Computed values

Within PBE0-D3(BJ), gaseous [TaI5]2 is found to have a shortest Ta-I distance (centre to ligand) of 2.641 Å, a longest Ta-I distance (centre to ligand) of 2.914 Å, an intrinsic atomic orbital charge on the central Ta of 0.75 e, a Bader charge on the central Ta of 1.98 e and a distance between the two central atoms of 4.491 Å.